Computed values

* TiN(111), with a full layer of O in the places of the next N, and H on one O in three, carrying the product of O-H* + MoF6 → O-MoF5* + HF, H2 adsorbed, 0.93 nm² cell, gas at 10 Pa: transition-state theory on rev-vdW-DF2//r2SCAN+rVV10 (remark: not checked against measurements) log10 of the equilibrium fractional coverage by the intact molecule, ignoring reactions (250 °C) -7.1
* chlorinated monoclinic HfO₂(1̄11) surface with 2.3 terminal and 6.9 bridging Cl atoms per nm², MoF6 adsorbed, 1.31 nm² cell, gas at 10 Pa: transition-state theory on r2SCAN+rVV10 (remark: not checked against measurements; includes the strain of a crowded layer) log10 of the equilibrium fractional coverage by the intact molecule, ignoring reactions (250 °C) -8.9